Q: What does HSE12+SOC give for Hf2TiN2 [C2/m]?
A: The calculated energy gap is 0.00 eV.

Q: What does HSE06 hybrid DFT give for tetragonal TiZrSi [I4/mmm]?
A: The atomic volume is 17.4 Å3/atom.

Q: What does optPBE-vdW give for monoclinic MoHfTiSi6 [P2]?
A: The average DOS within approximately ±0.2 eV of the Fermi level is 0.276 states/eV per atom.

Q: What does DFT (PBEsol) give for monoclinic CuZnBa4O6 [C2/m]?
A: The atomic volume is 16.9 Å3/atom.